[PBEsol+DMFT] Zr2MoIn (P4/mmm): largest long-lived d-shell local moment in the paramagnetic state = 0.086 Bohr magnetons, max. d-shell μ_inst = 1.696 Bohr magnetons, quasiparticle mass enhancement = 1.042
[PBEsol+DMFT] LuCoPO (P4/nmm), +1.5% biaxial strain in the (001) plane: largest long-lived d-shell local moment in the paramagnetic state = 0.277 Bohr magnetons, max. d-shell μ_inst = 1.402 Bohr magnetons, quasiparticle mass enhancement = 1.510